Computed values

We ran DFT (r2SCAN) on Ni at the coincidence interface of Mo(001) with TiN(001) (substituting on the most open Mo site, one solute atom per 0.79 nm², matched at 8:9 surface cells, rotated by 45°, TiN strained by -0.7% and -0.7%) (remark: not checked against measurements; an idealized interface, with no sites tried inside the TiN) and found that its segregation energy relative to a substitutional site in bulk Mo (negative = favorable segregation) is 0.15 eV. When the reaction Ru(tmm)(CO)3 → Ru(tmm)(CO)2* + CO (Ru(tmm)(CO)3 = tricarbonyl(trimethylenemethane)ruthenium) at a full inhibitor layer of 1,3-dimethylimidazol-2-ylidene (bound by IMe + H* → C5H9N2*; 0.7 per nm²) on OH-terminated amorphous SiO2 (4.1 OH nm⁻²) (1.45 nm² cell) is calculated with HSE06-D3(BJ)//r2SCAN+rVV10 (remark: not checked against measurements; one patch of a glass that a learned potential made; the slab has a lower form), the reaction energy from the separated reactants to the adsorbed products is 0.25 eV and the reaction energy between isolated reactants and isolated products is 0.48 eV. We ran scalar-relativistic ωB97M-V on a free pair of neutral nickel and tantalum atoms (lowest electronic state found, relative to the separate atoms) (remark: not checked against measurements) and found that its interaction energy ΔE_int at 0.35 Å is 7308.8 eV, its interaction energy ΔE_int at 0.4 Å is 4917.2 eV, its interaction energy ΔE_int at 0.45 Å is 3419.2 eV, its interaction energy ΔE_int at 0.5 Å is 2444.9 eV, its interaction energy ΔE_int at 0.6 Å is 1307.6 eV and its interaction energy ΔE_int at 0.7 Å is 707.3 eV. We ran harmonic transition-state theory on RPBE//rev-vdW-DF2 on *CH2 → *CH + *H over Mo(111) and found that its log10 of the forward rate constant in s⁻¹ at 200 °C is 9.4, its log10 of the forward rate constant in s⁻¹ at 300 °C is 10.0, its log10 of the forward rate constant in s⁻¹ at 400 °C is 10.4 and its log10 of the reverse rate coefficient in s⁻¹ per surface site at 300 °C, for unit coverages of the reacting species is 6.1.